First-principles data

Calculations on germanium diarsenide (P-42_1m, No. 113) with DFT (r2SCAN) yield a formation energy of -0.04 eV per atom.
Calculations on ordered Ta0.5Nb0.5Co3 (Fm-3m, No. 225) with DFT (r2SCAN) yield a formation energy of -0.04 eV per atom.
Calculations on CdBe4Te5 (P-4m2) with r²SCAN+rVV10 yield a formation energy of -0.44 eV per atom.
Calculations on Li2Y2MgHfZr3N8 (P3m1) with DFT (PBEsol) yield a formation energy of -1.62 eV per atom.
Calculations on Mg2Hf2ZrH10 (R-3m, No. 166) with DFT (r2SCAN) yield a formation energy of -0.46 eV per atom.
With hybrid DFT (HSE06), we obtain for BaSr2Ge3O9 (P-1, No. 2) a formation energy of -2.39 eV per atom.
Measurements on NiF2 (TiO2 type) find a formation enthalpy of -651 kJ/mol. Calculations on PdF2-type nickel difluoride with r²SCAN+U yield a formation energy of -2.27 eV per atom.
Calculations on LiPtGa (P6_3/mmc, No. 194) with DFT (r2SCAN) yield a formation energy of -0.73 eV per atom.
With r²SCAN+rVV10, we obtain for LiGa2AsTe2 (I-4m2, No. 119) a formation energy of -0.60 eV per atom.
In the lab, Rb2MoO4 (C2/m) shows a formation enthalpy of -1493.7 kJ/mol. Calculations on dirubidium molybdate (C2/m, No. 12) with DFT (r2SCAN) yield a formation energy of -2.27 eV per atom.
Calculations on Ba2SrMoO6 (P2_1/c, No. 14) with r²SCAN+U yield a formation energy of -2.85 eV per atom.
Experimentally, CaCN2 (R-3m) has a formation enthalpy of -352 kJ/mol (298 K). With r²SCAN+rVV10, we obtain for calcium carbodiimide (R-3m, No. 166) a formation energy of -1.06 eV per atom.
Calculations on Ag2CdGeSe4 (I-4, No. 82) with DFT (r2SCAN) yield a formation energy of -0.38 eV per atom.
With r²SCAN+U, we obtain for MgRh2TiO6 (Pc) a formation energy of -2.06 eV per atom.
With optB86b-vdW, we obtain for Ag2Bi4O7 (Cc, No. 9) a formation energy of -1.02 eV per atom.
Calculations on MoNiP2 (P6_3/mmc, No. 194) with DFT (r2SCAN) yield a formation energy of -0.62 eV per atom.
Calculations on La2O2Te (P-3m1) with hybrid DFT (HSE06) yield a formation energy of -3.08 eV per atom.
Calculations on ThSn6Ru4Te6 (R-3, No. 148) with DFT (PBEsol) yield a formation energy of -0.15 eV per atom.
Calculations on AlGe2As (I-42d, No. 122) with hybrid DFT (HSE06) yield a formation energy of -0.02 eV per atom.
Calculations on ordered Mg0.5Zn2.5N2 (C2, No. 5) with hybrid DFT (HSE06) yield a formation energy of -0.03 eV per atom.
Calculations on NaCl-type thorium monoantimonide with DFT (r2SCAN) yield a formation energy of -1.09 eV per atom.
Calculations on Sr2CaWO6 (P21/c) with hybrid DFT (HSE06) yield a formation energy of -2.84 eV per atom.
Calculations on SrAlSn (P3m1, No. 156) with DFT (r2SCAN) yield a formation energy of -0.50 eV per atom.
Calculations on W3C2 (R-3c, No. 167) with DFT (r2SCAN) yield a formation energy of 0.10 eV per atom.
Calculations on NaBaTa2O5N (P4mm) with DFT (r2SCAN) yield a formation energy of -2.73 eV per atom.
With hybrid DFT (HSE06), we obtain for pyrochlore lanthanum hafnium oxide (Fd-3m, No. 227) a formation energy of -3.69 eV per atom.
Calculations on Ba3P (C2/m, No. 12) with DFT (LDA) yield a formation energy of -0.60 eV per atom.
Calculations on Pd3H2 (R-3c) with DFT (r2SCAN) yield a formation energy of -0.07 eV per atom.
With r²SCAN+rVV10, we obtain for AuIn3Te5 (R3) a formation energy of -0.33 eV per atom.
Calculations on ScIrSeS2 (Pnma, No. 62) with HSE06+D3 yield a formation energy of -1.24 eV per atom.
With DFT (r2SCAN), we obtain for Zn4Ta2O9 (P-3c1, No. 165) a formation energy of -2.30 eV per atom.
Calculations on SmYbHf2Si8C3N11 (P1, No. 1) with DFT (r2SCAN) yield a formation energy of -1.26 eV per atom.